Computed values

When an In atom (bonded to 5 O; to 6 O without the defect; 2.31 Å from the defect) at an O vacancy (charge +2; the missing O was bonded to 2 In and 1 Zn; nearest metals In at 2.3 Å, Zn at 2.3 Å, In at 2.7 Å, Zn at 2.8 Å and Zn at 2.9 Å) in indium zinc oxide (amorphous, 1 In per 3 Zn) is calculated with HSE06 on r2SCAN geometries (remark: such values missed their lab check, which had only other elements; a learned potential made the glass), the quadrupole coupling C_Q of ¹¹⁵In is -285 MHz.
When a surface W atom (bonded to H and 10 W, and to C of the adsorbate; level with the adsorbate-free surface's top heavy atom; one of 3 alike) beside reacted Pt(MeCp)Me3 (split into C8H13Pt (on W) and CH3 (on W)) on bare W(110) surface (coverage 0.88 per nm²) is calculated with r2SCAN on r2SCAN+rVV10 geometries (remark: other products may be lower), the Bader charge of W (ground state) is 0.13 e, the Bader charge of W (with the core hole, counting its charge) is -0.45 e and the range of the initial-state W 4f7/2 shifts over the like atoms (highest less lowest) is 0.10 eV.
We ran CCSD(T)//PBE0-D3(BJ) on the gas-phase reaction PCl3 → PCl2 + Cl and found that its bond dissociation enthalpy at 298 K is 310.7 kJ/mol.
We ran r2SCAN on r2SCAN+rVV10 geometries on reacted SiCl2 (turned into Cl2H2NSi (with NH2 from the slab, on Si)) on β-Si3N4 (0001) facet functionalized with NH2 at 6.0/nm² and NH at 6.0/nm² (coverage 0.67 per nm²) (remark: other products may be lower) and found that its shift of the vacuum level by the adsorbate (relative to the adsorbate-free surface) is 0.55 eV.
We ran PBE0-D3(BJ)/SMD//B3LYP-D4 with no outer waters on the aqueous conversion of [Fe(C2O4)(OH)(H2O)3] (octahedral, sextet, ligand bound by 2 carboxyl O) to [Fe(C2O4)(OH)(H2O)2] (trigonal bipyramidal, sextet, ligand bound by 2 carboxyl O) (balanced by liquid water; ligand, in any protonation state: oxalate) (remark: not checked against measurements) and found that its standard Gibbs energy change at 25 °C is 4.1 kJ/mol.
We ran ωB97M-V without VV10//ωB97X-D3(BJ) on gaseous Hf(OH)4 (name: tetrahydroxohafnium) (remark: not checked against measurements) and found that its mean static electronic polarizability is 8.18 Å³.
We ran r2SCAN+rVV10 on acetone adsorbed on amorphous Al2O3 with 7.2 OH per nm² (1.11 nm² cell) (remark: includes a surface proton's move; one patch of a glass that a learned potential made; the slab has a lower form) and found that its shortest distance from the molecule's O to the surface's Al is 1.95 Å and its net Bader charge of the adsorbed molecule is -0.02 e.
We ran r2SCAN+rVV10 on wurtzite AlN doped with 50% Sc on the cation sites, with the dopants aligned in continuous columns along the c axis (stress-free, Al24Sc24N48 cell) and found that its lattice constant a is 3.366 Å and its lattice constant c is 4.894 Å.
When CCHCHCCCH2CH2CO_ads on ruthenium (0001) is calculated with RPBE//rev-vdW-DF2 (remark: the same calculation in rev-vdW-DF2 missed its lab check), the formation energy (against CH4(g), H2O(g) and H2(g)) is 10.05 eV.
When the reaction SiH4* → SiH3* + H* on Ni-terminated δ-Ni2Si(100) (axes b < a < c) precovered with 1.9 (EtCp) per nm² (1.57 nm² cell) is calculated with rev-vdW-DF2, the Si-H distance in the transition state (breaking bond) is 2.16 Å, the magnitude of the transition state's imaginary frequency (rigid slab) is 309 cm-1, the net Bader charge on the adsorbate in the transition state is -0.09 e and the zero-point correction to the forward barrier is -0.04 eV.
When the gas-phase ion-pair formation e⁻ + SnMe3(SiMe3) → SnMe2(SiMe3)⁺ + CH3⁻ + e⁻ is calculated with PBE0-D3(BJ)//ωB97X-D3(BJ) (remark: not checked against measurements), the thermochemical threshold energy at 0 K is 8.81 eV.
We ran PBEsol (partly with r2SCAN force constants) + T-matrix and Boltzmann transport on lanthanum substituting for aluminum in wurtzite AlN (neutral, 1e20 defects/cm³, averaged over directions) (remark: the same calculation in r2SCAN missed its lab check; from a small supercell, whose images affect the defect strongly) and found that its lattice thermal conductivity at 300 K (free paths limited by boundaries to 20 nm) is 26.9 W/(m K), its lattice thermal conductivity at 300 K (free paths limited by boundaries to 100 nm) is 52.7 W/(m K) and its lattice thermal conductivity at 300 K (free paths limited by boundaries to 1000 nm) is 74.8 W/(m K).
When the hydrolysis of the Si–O bond of Si(OH)3-OH in aqueous solution (3 further explicit waters, in pure water, associative path) is calculated with ωB97M-V/SMD//B3LYP-D4 (remark: this method missed its lab check), the Gibbs energy of the reactant complex relative to the separated reactants (25 °C) is 11.6 kJ/mol, the Gibbs energy of the first intermediate relative to the separated reactants (adduct, 25 °C) is 56.6 kJ/mol, the Gibbs energy of the second intermediate relative to the separated reactants (adduct, 25 °C) is 93.1 kJ/mol, the Gibbs energy of the third intermediate relative to the separated reactants (adduct, 25 °C) is 57.9 kJ/mol, the Gibbs energy of the fourth transition state relative to the separated reactants (Si-O breaks, 25 °C) is 58.8 kJ/mol and the Gibbs energy of the product complex relative to the separated reactants (25 °C) is 9.7 kJ/mol.
When Sc3NiC4 (Immm) (r2SCAN structure, axes a < b < c) is calculated with LAK, the ballistic conductance per area (across the (001) plane) is 0.104 ×10¹⁵ S/m², the ballistic conductance per area (across the (100) plane) is 0.326 ×10¹⁵ S/m², the ballistic conductance per area (across the (010) plane) is 0.248 ×10¹⁵ S/m², the ballistic conductance per area (across the (110) plane) is 0.293 ×10¹⁵ S/m², the ballistic conductance per area (across the (101) plane) is 0.316 ×10¹⁵ S/m² and the ballistic conductance per area (across the (011) plane) is 0.238 ×10¹⁵ S/m².
We ran RPBE//r2SCAN+rVV10 on the reaction O-HfCl3* + H2S → O-HfCl2(SH)* + HCl (co-reactant's ligand exchange; following O-H* + HfCl4 → O-HfCl3* + HCl; the grafted Hf is bonded to one O and one OH of the surface) on α-cristobalite SiO2(101) with 4.9 single silanols per nm² (1.63 nm² cell) (remark: not checked against measurements) and found that its adsorption energy before reaction (negative if bound) is -0.03 eV, its reaction energy (from the separated reactants to the separated products) is 0.58 eV, its reaction energy (from the separated reactants to the separated products, at the best site found) is 0.60 eV, its reaction energy (from the separated reactants to the adsorbed products, before desorption) is 0.87 eV and its desorption energy of the gaseous product is -0.30 eV.
We ran optB88-vdW on rev-vdW-DF2 geometries on an ordered monolayer of the carboxylic acid C12H22O2 (R-COOH → RCOO* + ½ H2, R = undec-10-enyl) on clean copper (111) surface (4.55 molecules per nm², 1 per cell) (remark: not checked against measurements; noisy by about 0.05 eV) and found that its work function of the uncoated surface is 5.06 eV.